| formula | symmetry | case | functional | remark | result |
|---|---|---|---|---|---|
| tetragonal SrHfO3 | I4/mcm | Ni on the Hf site | r2SCAN with HSE06 band edges | The perfect crystal gains by a distortion that a defect or a carrier set off in another calculation, so it is probably unstable at 0 K, and these numbers are for the undistorted form | 0–0 transition energy for electron capture starting from charge state -1 3.66 eV; lattice reorganization energy λ (e⁻ capture, initial q = -1) 1.18 eV; average phonon energy for electron capture in charge state -1 74 meV; lower-bound estimate of the Huang–Rhys parameter S for electron trapping in charge state -1 16.0; classical nonradiative multiphonon (NMP) barrier for electron capture in charge state -1 1.30 eV; free-to-bound emission peak (radiative electron capture, initial q = -1) 2.48 eV |
| YVO4 | I4_1/amd | N on the O site | r2SCAN with HSE06 band edges | further charges may be stable | E_ZPL (hole capture, initial charge -1) 2.27 eV; Franck–Condon shift for hole capture at charge -1 0.88 eV; mean phonon energy Eph for capture of a hole by the -1 charge state 74 meV; lower bound on the electron–phonon coupling strength (Huang–Rhys S) for hole capture at defect charge -1 11.8; classical energy barrier for hole capture by multiphonon emission at charge -1 0.55 eV; PL band maximum ħω_max for radiative capture of a VBM hole in charge state -1 1.39 eV |
| CuMg2GaSe4 | I-42m | N on the Se site | r2SCAN with HSE06 band edges | further charges may be stable | 0–0 transition energy for electron capture starting from charge state 0 1.54 eV; lattice reorganization energy λ (e⁻ capture, initial q = 0) 0.21 eV; average phonon energy for electron capture in charge state 0 45 meV; classical nonradiative multiphonon (NMP) barrier for electron capture in charge state 0 2.16 eV; free-to-bound emission peak (radiative electron capture, initial q = 0) 1.33 eV; PL band width W(300 K) for electron capture by the 0 state 0.27 eV |
| YScO3 | Ibca | interstitial Sc | HSE06 | - | E_ZPL (hole capture, initial charge +2) 4.17 eV; Franck–Condon shift for hole capture at charge +2 0.84 eV; mean phonon energy Eph for capture of a hole by the +2 charge state 65 meV; lower bound on the electron–phonon coupling strength (Huang–Rhys S) for hole capture at defect charge +2 12.8; classical energy barrier for hole capture by multiphonon emission at charge +2 3.31 eV; PL band maximum ħω_max for radiative capture of a VBM hole in charge state +2 3.33 eV |